Calculated properties

| formula | symmetry | system | method | remark | result |
|---|---|---|---|---|---|
| Co-Pd compound Co5Pd | Amm2, No. 38 | +3% biaxial strain in the (001) plane, other dimensions held | GGA-PBEsol | - | ⟨dNN⟩ 2.477 Å; shortest Co–X distance (X in the first shell) 2.412 Å; distance from cobalt to the furthest atom in its first coordination sphere 2.676 Å |
| sodium tin tungsten oxide Na6SnWO8 | P2, No. 3 | - | optB88-vdW | - | calculated bandgap 2.55 eV |
| hexagonal InGaO3 | P63/mmc | - | SevenNet-0 (machine-learned potential) | without LO-TO splitting | top zone-centre optical mode 603 cm^-1 |
| Fe-Co-Ni compound Fe4Co3Ni | I4/mmm, No. 139 | - | PET-OMat-S (machine-learned potential) | - | lowest optical-branch frequency at the BZ center (negative for an imaginary mode) 117.7 cm^-1 |